DFT results

According to r2SCAN+U, the rubidium nickel palladium fluoride Rb<sub>2</sub>NiPdF<sub>6</sub> (space group P4/mmm) has a maximum magnetic moment on an individual atom of 1.71 μB and a saturation magnetization of 0.00 T.
At the r2SCAN+rVV10 level, the manganese chromium titanium nitride Mn<sub>2</sub>CrTi<sub>2</sub>N<sub>5</sub> (space group R3m) (remark: the magnetic order is undecided) shows a maximum magnetic moment on an individual atom of 3.43 μB and a saturation magnetization of 0.00 T.
At the r2SCAN+U level, the barium nickel oxide BaNiO₂ (space group I-42d) shows a maximum magnetic moment on an individual atom of 1.62 μB, a saturation magnetization of 0.00 T and a ferromagnetic stabilization energy relative to the lowest competing magnetic order of -12 meV per magnetic atom.
At the r2SCAN+rVV10 level, BiMnSe2I (space group C2/m) shows a maximum magnetic moment on an individual atom of 4.41 μB, a saturation magnetization of 0.00 T and a ferromagnetic stabilization energy relative to the lowest competing magnetic order of -25 meV per magnetic atom.
According to r2SCAN+U, ZnVF6 (space group P-1) (remark: the magnetic order is undecided) has a maximum magnetic moment on an individual atom of 0.79 μB, a saturation magnetization of 0.12 T and a ferromagnetic stabilization energy relative to the lowest competing magnetic order of 0.0 meV per magnetic atom.
According to r²SCAN, barium nickel tungstate (Ba<sub>2</sub>NiWO<sub>6</sub>) (space group R-3m) has a maximum magnetic moment on an individual atom of 1.69 μB, a saturation magnetization of 0.17 T and a ferromagnetic stabilization energy relative to the lowest competing magnetic order of 0.0 meV per magnetic atom. In experiments on Ba2NiWO6 (perovskite, Fm-3m), the ordered moment is 2.3 μB (for Ni, neutron diffraction).
According to r2SCAN+U, the cesium nickel fluoride CsNiF<sub>4</sub> (space group P4/mmm) has a maximum magnetic moment on an individual atom of 0.88 μB, a saturation magnetization of 0.00 T and a ferromagnetic stabilization energy relative to the lowest competing magnetic order of -8 meV per magnetic atom.
According to r2SCAN+U, CoNbF6 (space group P-1) (remark: the magnetic order is undecided) has a maximum magnetic moment on an individual atom of 2.63 μB, a saturation magnetization of 0.00 T and a ferromagnetic stabilization energy relative to the lowest competing magnetic order of -1 meV per magnetic atom.
At the r2SCAN+rVV10 level, KMnH<sub>2</sub>F<sub>6</sub> (space group P-1) (remark: the magnetic order is undecided) shows a maximum magnetic moment on an individual atom of 3.18 μB, a saturation magnetization of 0.38 T and a ferromagnetic stabilization energy relative to the lowest competing magnetic order of 0.0 meV per magnetic atom.
According to GGA-PBE, the Li-Gd compound Li<sub>2</sub>Gd (space group Fd-3m) has a maximum magnetic moment on an individual atom of 7.29 μB, a saturation magnetization of 0.00 T, an abs(P(E<sub>F</sub>)) of 0.0 % and a ferromagnetic stabilization energy relative to the lowest competing magnetic order of -66 meV per magnetic atom.
At the r²SCAN level, NaCl-type gadolinium monotelluride shows a maximum magnetic moment on an individual atom of 7.15 μB, a saturation magnetization of 0.00 T, an abs(P(E<sub>F</sub>)) of 0.0 % and a ferromagnetic stabilization energy relative to the lowest competing magnetic order of -55 meV per magnetic atom.
At the r2SCAN+rVV10 level, manganese telluride (MnTe) (space group F-43m) shows a maximum magnetic moment on an individual atom of 4.34 μB, a saturation magnetization of 0.00 T and a ferromagnetic stabilization energy relative to the lowest competing magnetic order of -110 meV per magnetic atom. As measured, MnTe (NiAs type, P63/mmc) has an ordered moment of 5 μB (for Mn).